the Σ51 (1 1 10)[1-10] symmetric tilt grain boundary in bcc Mo | r²SCAN | distance from the centre of the largest interstitial void to the nearest atomic nucleus: 2.22 Å
Σ3 asymmetric tilt grain boundary joining (441) and (225) planes about a [1-10] tilt axis in CsCl-type NiAl | r²SCAN (remark: a lower structure may exist) | distance from the centre of the largest interstitial void to the nearest atomic nucleus: 2.00 Å
Σ5 (310)[001] symmetric tilt grain boundary in θ-CuAl2 | r²SCAN | distance from the centre of the largest interstitial void to the nearest atomic nucleus: 1.96 Å
asymmetric 38.8° grain boundary (-8 -11 10)/(16 -5 -2) (Σ95) in fcc Rh | r²SCAN (remark: a lower structure may exist) | largest interstitial site radius, center to nearest nucleus: 2.19 Å
the Σ37 (743)[-111] symmetric tilt grain boundary in bcc Ta | r²SCAN (remark: may depend on the cell's size) | distance from the centre of the largest interstitial void to the nearest atomic nucleus: 2.03 Å
the Σ3 (112)[1-10] symmetric tilt grain boundary in diamond-cubic Si | r²SCAN (remark: a lower structure may exist) | distance from the centre of the largest interstitial void to the nearest atomic nucleus: 3.09 Å
Σ59 (7-13)[11-2] symmetric tilt grain boundary in bcc W | r²SCAN | distance from the centre of the largest interstitial void to the nearest atomic nucleus: 2.30 Å
the asymmetric 78.6° tilt grain boundary about [110], (0 0 1)/(-7 7 2) in fcc Cu | r²SCAN (remark: a lower structure may exist; may depend on the cell's size) | largest interstitial site radius, center to nearest nucleus: 1.94 Å
asymmetric 46.4° grain boundary (12 -11 5)/(16 -3 -5) (Σ29) in CsCl-type RuAl | r²SCAN | largest interstitial site radius, center to nearest nucleus: 2.18 Å
the Σ75 (7-51)[11-2] symmetric tilt grain boundary in diamond-cubic Ge | r²SCAN | distance from the centre of the largest interstitial void to the nearest atomic nucleus: 2.81 Å
Σ25 (534)[11-2] symmetric tilt grain boundary in CsCl-type IrAl | r²SCAN | distance from the centre of the largest interstitial void to the nearest atomic nucleus: 2.11 Å
Σ3 [1-10] tilt ATGB in fcc Al with (33-1) and (1 1 13) terminating planes | r²SCAN (remark: a lower structure may exist) | distance from the centre of the largest interstitial void to the nearest atomic nucleus: 2.15 Å
Σ59 (553)[1-10] symmetric tilt grain boundary in rock-salt MgO | r²SCAN | distance from the centre of the largest interstitial void to the nearest atomic nucleus: 2.05 Å
Σ9 (111)/(-1-15)[1-10] asymmetric tilt grain boundary in diamond-cubic C | r²SCAN (remark: the boundary was relaxed in a higher electronic state) | distance from the centre of the largest interstitial void to the nearest atomic nucleus: 1.86 Å
the Σ3 (11-1)/(-1-15)[1-10] asymmetric tilt grain boundary in rock-salt ZrN | r²SCAN (remark: a lower structure may exist) | distance from the centre of the largest interstitial void to the nearest atomic nucleus: 2.16 Å
Σ13 (31-40) twin boundary in WC-type TaN | r²SCAN (remark: a lower structure may exist) | distance from the centre of the largest interstitial void to the nearest atomic nucleus: 2.16 Å